| Formula | Space group | Functional | Remark | Frequency of the lowest Γ-point optical mode (negative values denote imaginary frequencies) [1/cm] |
|---|---|---|---|---|
| trigonal Se | P3221 | PET-MAD-S 1.6+D3(BJ) (machine-learned potential) | doubtful: it relaxed to a cell whose proportions differ from the given one's by over 8% | 94.31 |